First-principles data

Crystal & Case & Theory & Remark & Thermochemical threshold energy at 0 K [eV] \\
\hline
the gas-phase dissociative electron attachment e⁻ + Ga(OH)(Me-amd)2 → Ga(OH)(Me-amd) + Me-amd⁻ & Me-amd: N,N'-dimethylacetamidinato & r²SCAN-D4//ωB97X-D3(BJ) & not checked against measurements & 1.89 \\
gas-phase ion-pair process e⁻ + WF₅(SH) → WF₅⁺ + SH⁻ + e⁻ & - & CCSD(T)//ωB97X-D3(BJ) & not checked against measurements; some of this molecule's thresholds have a large triples correction & 9.18 \\
gas-phase dissociative ionization e⁻ + WO2(NEt2)2 → WO2(NEt2) + NEt2⁺ (rearranged) + 2 e⁻ & - & B2GP-PLYP-D3(BJ)//ωB97X-D3(BJ) & not checked against measurements & 9.14 \\
the gas-phase dissociative ionization e⁻ + NbF5(OMe2) → NbF5⁺ + Me2O + 2 e⁻ & - & PBE0-D3(BJ)//ωB97X-D3(BJ) & not checked against measurements & 14.03 \\
gas-phase ion-pair formation e⁻ + SiF2(NMe2) → SiF2⁻ + NMe2⁺ (rearranged) + e⁻ & - & CCSD(T)//ωB97X-D3(BJ) & not checked against measurements & 7.54 \\
gas-phase dissociative ionization e⁻ + BMe2(tBu) → BMe(tBu)⁺ + CH3 + 2 e⁻ & - & ωB97M-V//ωB97X-D3(BJ) & not checked against measurements & 10.13 \\
e⁻ + GaH₂(bis(trimethylsilyl)amide) → GaH₂ + rearranged bis(trimethylsilyl)amide⁺ + 2 e⁻ in the gas phase & hmds: bis(trimethylsilyl)amido & r²SCAN-D4//ωB97X-D3(BJ) & not checked against measurements & 9.64 \\
gas-phase dissociative electron attachment e⁻ + InMe2(iPr-amd) → InMe2⁻ + iPr-amd & iPr-amd: N,N'-diisopropylacetamidinato & r²SCAN-D4//ωB97X-D3(BJ) & not checked against measurements & 2.34 \\